α-cristobalite SiO2(101) with 4.9 single silanols per nm², reaction O-SiMe3* + O3 → O-SiMe2(OOOMe)* (oxidant's insertion; following O-H* + SiMe3(NMe2) → O-SiMe3* + HNMe2; the grafted Si is bonded to one O of the surface), 1.63 nm² cell by transition-state theory on RPBE//r2SCAN+rVV10 (remark: not checked against measurements; one determinant describes ozone poorly) -> decadic logarithm of the rate per available site in 1/s, from the gas phase over the barrier, at 1 Torr and 100 °C -17.9, decadic logarithm of the rate per available site in 1/s, from the gas phase over the barrier, at 1 Torr and 200 °C -13.9, decadic logarithm of the rate per available site in 1/s, from the gas phase over the barrier, at 1 Torr and 300 °C -11.2, decadic logarithm of the rate per available site in 1/s, from the gas phase over the barrier, at 1 Torr and 400 °C -9.3
Si(111) surface with each topmost Si atom bonded to one F atom, etch step (*Si)3SiF + MeOH(g) → (*Si)3Si(OCH3) + HF(g) (MeOH replacing F), A_cell = 1.15 nm² by transition-state theory on HSE06-D3(BJ)//r2SCAN+rVV10 with a CCSD(T) cluster correction (remark: r2SCAN+rVV10 missed its lab check on barriers) -> log base 10 of the number of barrier crossings per second per open site from the gas at 25 °C and 1 Torr -11.2, log base 10 of the number of barrier crossings per second per open site from the gas at 250 °C and 1 Torr -5.9, log base 10 of the number of barrier crossings per second per open site from the gas at 600 °C and 1 Torr -3.0, log₁₀ of the surface reaction rate constant k (s⁻¹) from the adsorbed state at 25 °C -3.5, log₁₀ of the surface reaction rate constant k (s⁻¹) from the adsorbed state at 250 °C 3.3